## AgPt4NiCa4 [Pmmm, No. 47]
r2SCAN meta-GGA results
energy advantage of parallel spin alignment over the best alternative arrangement: 4 meV per magnetic atom

## MoRuSr3O7 [I4mm, No. 107]
r2SCAN meta-GGA results
ΔE_f: -2.48 eV per atom